Compound, Symmetry, Functional, Real part of the dielectric function at 633 nm, Imaginary permittivity ε″ at 633 nm
Y2AgAu3Al4, P-4m2, DFT-r2SCAN, -5.5, 11
1T'-tantalum ditelluride, -, r2SCAN+rVV10, 5.8, 13
SrP₃, "C2/m, no. 12", DFT-r2SCAN, 13, 4.3
Zr₃GeC₂, "P6₃/mmc, no. 194", DFT-r2SCAN, 0.87, 21
V6SiC4, Cmcm, DFT-r2SCAN, 0.10, 19
MgRh₄Se₈, "F4̄3m, no. 216", DFT-r2SCAN, 12, 12
Mg3Ag2Zn3, Pmmm, DFT-r2SCAN, -27, 25
NiAuGa, C2/m, DFT-r2SCAN, -10, 18